Q: What does r²SCAN give for ZnBe2Te3 (space group Cc)?
A: The BTE-calculated LTC along the a axis at room temperature using r2SCAN is 18.09 W/(m K), the lattice contribution to the thermal conductivity along b at room temperature (Boltzmann transport, r2SCAN meta-GGA) is 16.04 W/(m K), the lattice thermal conductivity along the c axis at room temperature (BTE, r2SCAN) is 17.87 W/(m K), the cutoff MFP giving half of the total lattice thermal conductivity at room temperature by the BTE with the r2SCAN meta-GGA is 212.8 nm, the lattice contribution to the thermal conductivity at room temperature (directional average, single isotope per element, r2SCAN + BTE) is 18.83 W/(m K) and the four-phonon (4ph) share of scattering among the phonons responsible for heat transport at room temperature from the Peierls–Boltzmann equation in r2SCAN is 7.3 %.

Task: estimate the r²SCAN result for NaS2 (space group I-42d).
Answer: BTE-calculated LTC along the a axis at room temperature using r2SCAN 0.69 W/(m K), lattice contribution to the thermal conductivity along b at room temperature (Boltzmann transport, r2SCAN meta-GGA) 0.69 W/(m K), lattice thermal conductivity along the c axis at room temperature (BTE, r2SCAN) 0.53 W/(m K), cutoff MFP giving half of the total lattice thermal conductivity at room temperature by the BTE with the r2SCAN meta-GGA 9.7 nm, lattice contribution to the thermal conductivity at room temperature (directional average, single isotope per element, r2SCAN + BTE) 0.63 W/(m K) and four-phonon (4ph) share of scattering among the phonons responsible for heat transport at room temperature from the Peierls–Boltzmann equation in r2SCAN 18.0 %

Q: What does r²SCAN give for antifluorite Be2C?
A: The BTE-calculated LTC along the a axis at room temperature using r2SCAN is 108.93 W/(m K), the lattice contribution to the thermal conductivity along b at room temperature (Boltzmann transport, r2SCAN meta-GGA) is 108.93 W/(m K), the lattice thermal conductivity along the c axis at room temperature (BTE, r2SCAN) is 108.93 W/(m K), the cutoff MFP giving half of the total lattice thermal conductivity at room temperature by the BTE with the r2SCAN meta-GGA is 61.0 nm, the lattice contribution to the thermal conductivity at room temperature (directional average, single isotope per element, r2SCAN + BTE) is 110.02 W/(m K) and the four-phonon (4ph) share of scattering among the phonons responsible for heat transport at room temperature from the Peierls–Boltzmann equation in r2SCAN is 8.0 %.
In the lab, Be2C (Fm-3m) shows a thermal conductivity of 21 W/(m K) (cubic, 293 K) and a thermal conductivity of 21 W/(m K) (CaF2 type).

Q: What does r²SCAN give for Ba2Y2Zn8O13 (space group P1)?
A: The BTE-calculated LTC along the a axis at room temperature using r2SCAN is 1.82 W/(m K), the lattice contribution to the thermal conductivity along b at room temperature (Boltzmann transport, r2SCAN meta-GGA) is 1.70 W/(m K), the lattice thermal conductivity along the c axis at room temperature (BTE, r2SCAN) is 1.41 W/(m K), the cutoff MFP giving half of the total lattice thermal conductivity at room temperature by the BTE with the r2SCAN meta-GGA is 30.6 nm, the lattice contribution to the thermal conductivity at room temperature (directional average, single isotope per element, r2SCAN + BTE) is 1.64 W/(m K) and the four-phonon (4ph) share of scattering among the phonons responsible for heat transport at room temperature from the Peierls–Boltzmann equation in r2SCAN is 10.6 %.

Q: What does r²SCAN+rVV10 give for Ga2SnTe (space group I-42d)?
A: The BTE-calculated LTC along the a axis at room temperature using r2SCAN is 9.71 W/(m K), the lattice contribution to the thermal conductivity along b at room temperature (Boltzmann transport, r2SCAN meta-GGA) is 9.71 W/(m K), the lattice thermal conductivity along the c axis at room temperature (BTE, r2SCAN) is 8.45 W/(m K), the cutoff MFP giving half of the total lattice thermal conductivity at room temperature by the BTE with the r2SCAN meta-GGA is 146.1 nm, the lattice contribution to the thermal conductivity at room temperature (directional average, single isotope per element, r2SCAN + BTE) is 9.45 W/(m K) and the four-phonon (4ph) share of scattering among the phonons responsible for heat transport at room temperature from the Peierls–Boltzmann equation in r2SCAN is 13.5 %.

Task: estimate the r²SCAN result for MnVO4 (space group Imma) (remark: without scattering by spins).
Answer: BTE-calculated LTC along the a axis at room temperature using r2SCAN 18.53 W/(m K), lattice contribution to the thermal conductivity along b at room temperature (Boltzmann transport, r2SCAN meta-GGA) 15.15 W/(m K), lattice thermal conductivity along the c axis at room temperature (BTE, r2SCAN) 4.99 W/(m K), lattice contribution to the thermal conductivity at room temperature (directional average, single isotope per element, r2SCAN + BTE) 12.90 W/(m K) and maximum directional lattice thermal conductivity at room temperature from the Boltzmann transport equation with r2SCAN 18.53 W/(m K)

Q: What does r²SCAN give for Mg3WN4 (space group Pmn21)?
A: The BTE-calculated LTC along the a axis at room temperature using r2SCAN is 38.42 W/(m K), the lattice contribution to the thermal conductivity along b at room temperature (Boltzmann transport, r2SCAN meta-GGA) is 31.36 W/(m K), the lattice thermal conductivity along the c axis at room temperature (BTE, r2SCAN) is 40.54 W/(m K), the cutoff MFP giving half of the total lattice thermal conductivity at room temperature by the BTE with the r2SCAN meta-GGA is 203.7 nm, the lattice contribution to the thermal conductivity at room temperature (directional average, single isotope per element, r2SCAN + BTE) is 38.20 W/(m K) and the four-phonon (4ph) share of scattering among the phonons responsible for heat transport at room temperature from the Peierls–Boltzmann equation in r2SCAN is 2.1 %.

Q: What does r²SCAN give for Ba3(BO3)P (space group P6_3/mmc)?
A: The BTE-calculated LTC along the a axis at room temperature using r2SCAN is 1.84 W/(m K), the lattice contribution to the thermal conductivity along b at room temperature (Boltzmann transport, r2SCAN meta-GGA) is 1.84 W/(m K), the lattice thermal conductivity along the c axis at room temperature (BTE, r2SCAN) is 1.53 W/(m K), the cutoff MFP giving half of the total lattice thermal conductivity at room temperature by the BTE with the r2SCAN meta-GGA is 32.8 nm, the lattice contribution to the thermal conductivity at room temperature (directional average, single isotope per element, r2SCAN + BTE) is 1.78 W/(m K) and the four-phonon (4ph) share of scattering among the phonons responsible for heat transport at room temperature from the Peierls–Boltzmann equation in r2SCAN is 9.5 %.

Q: What does r²SCAN give for Zn2Si2SbAs3 (space group C2)?
A: The BTE-calculated LTC along the a axis at room temperature using r2SCAN is 16.42 W/(m K), the lattice contribution to the thermal conductivity along b at room temperature (Boltzmann transport, r2SCAN meta-GGA) is 15.81 W/(m K), the lattice thermal conductivity along the c axis at room temperature (BTE, r2SCAN) is 17.38 W/(m K), the cutoff MFP giving half of the total lattice thermal conductivity at room temperature by the BTE with the r2SCAN meta-GGA is 229.7 nm, the lattice contribution to the thermal conductivity at room temperature (directional average, single isotope per element, r2SCAN + BTE) is 17.08 W/(m K) and the four-phonon (4ph) share of scattering among the phonons responsible for heat transport at room temperature from the Peierls–Boltzmann equation in r2SCAN is 9.6 %.

Q: What does r²SCAN+rVV10 give for Li2Zn2W2O9 (space group P-3c1)?
A: The BTE-calculated LTC along the a axis at room temperature using r2SCAN is 2.01 W/(m K), the lattice contribution to the thermal conductivity along b at room temperature (Boltzmann transport, r2SCAN meta-GGA) is 2.01 W/(m K), the lattice thermal conductivity along the c axis at room temperature (BTE, r2SCAN) is 1.84 W/(m K), the cutoff MFP giving half of the total lattice thermal conductivity at room temperature by the BTE with the r2SCAN meta-GGA is 13.3 nm, the lattice contribution to the thermal conductivity at room temperature (directional average, single isotope per element, r2SCAN + BTE) is 1.98 W/(m K) and the four-phonon (4ph) share of scattering among the phonons responsible for heat transport at room temperature from the Peierls–Boltzmann equation in r2SCAN is 13.8 %.

Task: estimate the r²SCAN result for Cu2HfSe3 (space group C2/m).
Answer: BTE-calculated LTC along the a axis at room temperature using r2SCAN 1.30 W/(m K), lattice contribution to the thermal conductivity along b at room temperature (Boltzmann transport, r2SCAN meta-GGA) 1.73 W/(m K), lattice thermal conductivity along the c axis at room temperature (BTE, r2SCAN) 0.92 W/(m K), cutoff MFP giving half of the total lattice thermal conductivity at room temperature by the BTE with the r2SCAN meta-GGA 36.0 nm, lattice contribution to the thermal conductivity at room temperature (directional average, single isotope per element, r2SCAN + BTE) 1.34 W/(m K) and four-phonon (4ph) share of scattering among the phonons responsible for heat transport at room temperature from the Peierls–Boltzmann equation in r2SCAN 20.0 %

Q: What does r²SCAN give for Ba2CaWO6 (space group I4/m)?
A: The BTE-calculated LTC along the a axis at room temperature using r2SCAN is 1.36 W/(m K), the lattice contribution to the thermal conductivity along b at room temperature (Boltzmann transport, r2SCAN meta-GGA) is 1.36 W/(m K), the lattice thermal conductivity along the c axis at room temperature (BTE, r2SCAN) is 1.42 W/(m K), the cutoff MFP giving half of the total lattice thermal conductivity at room temperature by the BTE with the r2SCAN meta-GGA is 1.6 nm, the lattice contribution to the thermal conductivity at room temperature (directional average, single isotope per element, r2SCAN + BTE) is 1.39 W/(m K) and the four-phonon (4ph) share of scattering among the phonons responsible for heat transport at room temperature from the Peierls–Boltzmann equation in r2SCAN is 25.9 %.

Task: estimate the r²SCAN result for BaRh2Si9 (space group C2/c).
Answer: BTE-calculated LTC along the a axis at room temperature using r2SCAN 6.40 W/(m K), lattice contribution to the thermal conductivity along b at room temperature (Boltzmann transport, r2SCAN meta-GGA) 3.73 W/(m K), lattice thermal conductivity along the c axis at room temperature (BTE, r2SCAN) 7.15 W/(m K), cutoff MFP giving half of the total lattice thermal conductivity at room temperature by the BTE with the r2SCAN meta-GGA 87.2 nm, lattice contribution to the thermal conductivity at room temperature (directional average, single isotope per element, r2SCAN + BTE) 5.81 W/(m K) and four-phonon (4ph) share of scattering among the phonons responsible for heat transport at room temperature from the Peierls–Boltzmann equation in r2SCAN 5.0 %

Q: What does r²SCAN+rVV10 give for K2Sb4S7 (space group C2/c)?
A: The BTE-calculated LTC along the a axis at room temperature using r2SCAN is 0.72 W/(m K), the lattice contribution to the thermal conductivity along b at room temperature (Boltzmann transport, r2SCAN meta-GGA) is 0.55 W/(m K), the lattice thermal conductivity along the c axis at room temperature (BTE, r2SCAN) is 0.77 W/(m K), the cutoff MFP giving half of the total lattice thermal conductivity at room temperature by the BTE with the r2SCAN meta-GGA is 12.9 nm, the lattice contribution to the thermal conductivity at room temperature (directional average, single isotope per element, r2SCAN + BTE) is 0.67 W/(m K) and the four-phonon (4ph) share of scattering among the phonons responsible for heat transport at room temperature from the Peierls–Boltzmann equation in r2SCAN is 12.6 %.

Task: estimate the r²SCAN+D4 result for Si2Se (space group Cmcm) (remark: without scattering by electrons).
Answer: BTE-calculated LTC along the a axis at room temperature using r2SCAN 27.42 W/(m K), lattice contribution to the thermal conductivity along b at room temperature (Boltzmann transport, r2SCAN meta-GGA) 1.69 W/(m K), lattice thermal conductivity along the c axis at room temperature (BTE, r2SCAN) 33.79 W/(m K), lattice contribution to the thermal conductivity at room temperature (directional average, single isotope per element, r2SCAN + BTE) 22.70 W/(m K) and highest directional κL at room temperature (r2SCAN+vdW) 33.8 W/(m K)

Q: What does r²SCAN+rVV10 give for ordered Sn0.5Ge0.5Se (space group Pm) (remark: without scattering by electrons)?
A: The BTE-calculated LTC along the a axis at room temperature using r2SCAN is 1.62 W/(m K), the lattice contribution to the thermal conductivity along b at room temperature (Boltzmann transport, r2SCAN meta-GGA) is 2.23 W/(m K), the lattice thermal conductivity along the c axis at room temperature (BTE, r2SCAN) is 1.45 W/(m K), the lattice contribution to the thermal conductivity at room temperature (directional average, single isotope per element, r2SCAN + BTE) is 1.78 W/(m K) and the maximum directional lattice thermal conductivity at room temperature from the Boltzmann transport equation with r2SCAN is 2.23 W/(m K).

Task: estimate the r²SCAN result for AuScO2 (space group P6_3/mmc).
Answer: BTE-calculated LTC along the a axis at room temperature using r2SCAN 15.30 W/(m K), lattice contribution to the thermal conductivity along b at room temperature (Boltzmann transport, r2SCAN meta-GGA) 15.30 W/(m K), lattice thermal conductivity along the c axis at room temperature (BTE, r2SCAN) 24.95 W/(m K), cutoff MFP giving half of the total lattice thermal conductivity at room temperature by the BTE with the r2SCAN meta-GGA 57.2 nm, lattice contribution to the thermal conductivity at room temperature (directional average, single isotope per element, r2SCAN + BTE) 18.53 W/(m K) and four-phonon (4ph) share of scattering among the phonons responsible for heat transport at room temperature from the Peierls–Boltzmann equation in r2SCAN 11.4 %

Task: estimate the r²SCAN result for NaMgSb (space group P4/nmm).
Answer: BTE-calculated LTC along the a axis at room temperature using r2SCAN 2.79 W/(m K), lattice contribution to the thermal conductivity along b at room temperature (Boltzmann transport, r2SCAN meta-GGA) 2.79 W/(m K), lattice thermal conductivity along the c axis at room temperature (BTE, r2SCAN) 1.65 W/(m K), cutoff MFP giving half of the total lattice thermal conductivity at room temperature by the BTE with the r2SCAN meta-GGA 18.1 nm, lattice contribution to the thermal conductivity at room temperature (directional average, single isotope per element, r2SCAN + BTE) 2.47 W/(m K) and four-phonon (4ph) share of scattering among the phonons responsible for heat transport at room temperature from the Peierls–Boltzmann equation in r2SCAN 17.6 %

Q: What does r²SCAN give for RbScO2 (space group R-3m)?
A: The BTE-calculated LTC along the a axis at room temperature using r2SCAN is 9.80 W/(m K), the lattice contribution to the thermal conductivity along b at room temperature (Boltzmann transport, r2SCAN meta-GGA) is 9.80 W/(m K), the lattice thermal conductivity along the c axis at room temperature (BTE, r2SCAN) is 6.13 W/(m K), the cutoff MFP giving half of the total lattice thermal conductivity at room temperature by the BTE with the r2SCAN meta-GGA is 17.0 nm, the lattice contribution to the thermal conductivity at room temperature (directional average, single isotope per element, r2SCAN + BTE) is 8.63 W/(m K) and the four-phonon (4ph) share of scattering among the phonons responsible for heat transport at room temperature from the Peierls–Boltzmann equation in r2SCAN is 9.9 %.

Task: estimate the r²SCAN+rVV10 result for In2AlSb3 (space group I-4m2).
Answer: BTE-calculated LTC along the a axis at room temperature using r2SCAN 13.62 W/(m K), lattice contribution to the thermal conductivity along b at room temperature (Boltzmann transport, r2SCAN meta-GGA) 13.62 W/(m K), lattice thermal conductivity along the c axis at room temperature (BTE, r2SCAN) 8.02 W/(m K), cutoff MFP giving half of the total lattice thermal conductivity at room temperature by the BTE with the r2SCAN meta-GGA 237.1 nm, lattice contribution to the thermal conductivity at room temperature (directional average, single isotope per element, r2SCAN + BTE) 11.82 W/(m K) and four-phonon (4ph) share of scattering among the phonons responsible for heat transport at room temperature from the Peierls–Boltzmann equation in r2SCAN 20.2 %

Q: What does r²SCAN give for ordered Hg0.2Cd0.8S (space group R3m)?
A: The BTE-calculated LTC along the a axis at room temperature using r2SCAN is 3.24 W/(m K), the lattice contribution to the thermal conductivity along b at room temperature (Boltzmann transport, r2SCAN meta-GGA) is 3.24 W/(m K), the lattice thermal conductivity along the c axis at room temperature (BTE, r2SCAN) is 1.40 W/(m K), the cutoff MFP giving half of the total lattice thermal conductivity at room temperature by the BTE with the r2SCAN meta-GGA is 18.1 nm, the lattice contribution to the thermal conductivity at room temperature (directional average, single isotope per element, r2SCAN + BTE) is 2.69 W/(m K) and the four-phonon (4ph) share of scattering among the phonons responsible for heat transport at room temperature from the Peierls–Boltzmann equation in r2SCAN is 32.0 %.

Q: What does r²SCAN give for Sc2TeS2 (space group Immm)?
A: The BTE-calculated LTC along the a axis at room temperature using r2SCAN is 7.35 W/(m K), the lattice contribution to the thermal conductivity along b at room temperature (Boltzmann transport, r2SCAN meta-GGA) is 7.51 W/(m K), the lattice thermal conductivity along the c axis at room temperature (BTE, r2SCAN) is 4.93 W/(m K), the cutoff MFP giving half of the total lattice thermal conductivity at room temperature by the BTE with the r2SCAN meta-GGA is 26.6 nm, the lattice contribution to the thermal conductivity at room temperature (directional average, single isotope per element, r2SCAN + BTE) is 6.71 W/(m K) and the four-phonon (4ph) share of scattering among the phonons responsible for heat transport at room temperature from the Peierls–Boltzmann equation in r2SCAN is 18.0 %.

Task: estimate the r²SCAN result for pyrochlore Gd2Sn2O7 (remark: without scattering by spins).
Answer: BTE-calculated LTC along the a axis at room temperature using r2SCAN 4.06 W/(m K), lattice contribution to the thermal conductivity along b at room temperature (Boltzmann transport, r2SCAN meta-GGA) 4.06 W/(m K), lattice thermal conductivity along the c axis at room temperature (BTE, r2SCAN) 4.06 W/(m K), lattice contribution to the thermal conductivity at room temperature (directional average, single isotope per element, r2SCAN + BTE) 4.08 W/(m K) and maximum directional lattice thermal conductivity at room temperature from the Boltzmann transport equation with r2SCAN 4.06 W/(m K)

Q: What does r²SCAN give for CdBeS2 (space group I-42d)?
A: The BTE-calculated LTC along the a axis at room temperature using r2SCAN is 9.76 W/(m K), the lattice contribution to the thermal conductivity along b at room temperature (Boltzmann transport, r2SCAN meta-GGA) is 9.76 W/(m K), the lattice thermal conductivity along the c axis at room temperature (BTE, r2SCAN) is 7.29 W/(m K), the cutoff MFP giving half of the total lattice thermal conductivity at room temperature by the BTE with the r2SCAN meta-GGA is 208.4 nm, the lattice contribution to the thermal conductivity at room temperature (directional average, single isotope per element, r2SCAN + BTE) is 9.20 W/(m K) and the four-phonon (4ph) share of scattering among the phonons responsible for heat transport at room temperature from the Peierls–Boltzmann equation in r2SCAN is 9.3 %.